{"formula": "Fe1 Ga2 In2 N1 O6", "sg": "#186", "xc": "r2SCAN+U", "volume per atom [Å³ per atom]": 11.6}
{"formula": "O16 Sr8 V3 Y1", "sg": "#87", "xc": "r2SCAN+U", "ΔEf [eV atom⁻¹]": -3.07}
{"formula": "Co1 Si1 Zr1", "sg": "#129", "xc": "r2SCAN meta-GGA", "ρ_calc [g/cc]": 6.60, "E_coh per atom [eV atom⁻¹]": 5.83, "density of states at the Fermi level [per eV per atom]": 0.76}
{"formula": "Ni3 O5 Ti1", "sg": "#147", "xc": "r2SCAN+U", "ΔEf [eV atom⁻¹]": -1.83}
{"formula": "Nb2 S4 V1", "sg": "#51", "xc": "r2SCAN meta-GGA", "largest atom-resolved magnetic moment [μB]": 2.13, "net magnetization [T]": 0.00, "energy advantage of parallel spin alignment over the best alternative arrangement [meV per magnetic atom]": -170}
{"formula": "(0001) Be2 C1 surface", "sg": "#186", "xc": "r2SCAN meta-GGA", "remark": "may be polar", "γ_surf [J/m^2]": 1.04}
{"formula": "Sr3ZrSe5", "sg": "C2/m", "xc": "r2SCAN+rVV10", "ρ_calc [g/cc]": 4.80, "E_compound − E_competing phases [meV atom⁻¹]": 59, "E_coh per atom [eV atom⁻¹]": 4.87, "density of states at the Fermi level [per eV per atom]": 0.12}
{"formula": "Ti4B2N", "sg": "C2/m", "xc": "r2SCAN meta-GGA", "volume per atom [Å³ per atom]": 11.4}
{"formula": "Sb1 Se1 Y1", "sg": "#129", "xc": "r2SCAN meta-GGA", "bulk modulus K [GPa]": 74}
{"formula": "Rh2 S5 Zr1", "sg": "#143", "xc": "r2SCAN+rVV10", "ΔEf [eV atom⁻¹]": -1.01}
{"formula": "(10-12) Be8 C3 Mg1 N2 surface", "sg": "#164", "xc": "r2SCAN meta-GGA", "γ_surf [J/m^2]": 1.77}
{"formula": "natrotantite (Na2Ta4O11)", "xc": "r2SCANh", "ΔEf [eV atom⁻¹]": -3.01}
{"formula": "Li1 O3 Ru1", "sg": "#161", "xc": "r2SCAN meta-GGA", "magnetic moment per atom [μB per atom]": 0.00}
{"formula": "Ag1 Ru1 S3", "sg": "#14", "xc": "r2SCAN+rVV10", "magnetic moment per atom [μB per atom]": 0.00}
{"formula": "Ag2 Ba2 Bi2 Pb1 Te4", "sg": "#164", "xc": "HSE06 with spin-orbit coupling", "calculated band gap Eg [eV]": 0.36}
{"formula": "Ir1 O3 Ru1", "sg": "#11", "xc": "r2SCAN meta-GGA", "ρ_calc [g/cc]": 9.46, "E_compound − E_competing phases [meV atom⁻¹]": 349, "E_coh per atom [eV atom⁻¹]": 5.05, "density of states at the Fermi level [per eV per atom]": 0.36}
{"formula": "FeSi-type TcSi", "xc": "revTPSS", "volume per atom [Å³ per atom]": 13.2}
{"formula": "Co5 Mo6 Si7", "sg": "#12", "xc": "r2SCAN meta-GGA", "ΔEf [eV atom⁻¹]": -0.41}
{"formula": "Cu1 O6 S2 Sr1", "sg": "#11", "xc": "r2SCAN meta-GGA", "volume per atom [Å³ per atom]": 15.5}
{"formula": "Ca2 Mn1 Nb1 O6", "sg": "#1", "xc": "HSE06 hybrid DFT", "calculated direct band gap [eV]": 0.63}
{"formula": "Y1 Zn11", "sg": "#221", "xc": "r2SCAN meta-GGA", "magnetic moment per atom [μB per atom]": 0.00}
{"formula": "(40-1) As2 Nb1 surface", "sg": "#12", "xc": "r2SCAN meta-GGA", "E_vac − EF [eV]": 4.99}
{"formula": "B4 Fe1 Re3", "sg": "#187", "xc": "r2SCAN meta-GGA", "volume per atom [Å³ per atom]": 10.3}
{"formula": "t-ZrO2", "measured": "ZrO2 (tetragonal, P42/nmc): smallest direct gap = 5.87 eV (film, nanostructure, 5 nm layers in Al2O3 nanolaminate, Al2O3 absorption subtracted, optical transmission and reflection)", "xc": "r2SCAN meta-GGA", "calculated direct band gap [eV]": 4.71}